First-principles data

compound	space group	system	method	remark	result
Mg2Zn5O7	Cm	V(O)^{×} defect (site 5 of 7), 28-atom supercell, referenced to the pure elements	MACE-MPA-0 (machine-learned potential)	-	defect formation energy 4.32 eV
PdAu9Ag2	P4/mmm	Pt(Au) defect (site 3 of 4), on 1 of 36 sublattice sites	r2SCAN	-	ΔE_sub 0.12 eV
FeCo3Ga2	P4/mmm	-	PBEsol	-	lattice constant a 2.840 angstrom; unit-cell parameter c 8.435 angstrom; calculated density 9.082 g/cm^3; avg. NN distance rNN 2.442 angstrom; avg. distance from Fe to its 8 NNs 2.417 angstrom
Mg4Zn3Cd3Se8Te2	Cm	-	PBEsol	-	enthalpy of formation -0.75 eV/atom
TbTl3	Pm-3m	-	PBEsol	not the ground state	spin polarization near EF -73.86 %; maximum atom-resolved spin moment 5.802 μ_B
SrMgGe	Pnma	(100) surface plane, 15.5 Å thick film	optPBE-vdW	-	E_vac − EF 4.24 eV
Ti2Pd3	Cmcm	(010) surface plane, 7.0 Å thick film	HSE06	-	calculated band gap 0.00 eV
Ba5Ga5Sn	P-6m2	Al(Sn) defect, on 1 of 4 sublattice sites	PET-OMAD-S (machine-learned potential)	-	ΔE_sub 1.72 eV